formula	symmetry	theory	remark	energy of mixing from WO3 and MoO3 in the Pm-3m structure [meV/atom]
ordered Mo0.5W0.5O3	P4/mmm, tetragonal	DFT-PBE	-	1.559
Mo2WO9	P-3m1, trigonal	DFT-PBEsol	doubtful: the cell and its end members may not have kept one structure	1.706
ordered Mo0.75W0.25O3	Im-3m, cubic	DFT (r2SCAN)	doubtful: the cell and its end members may not have kept one structure	1.102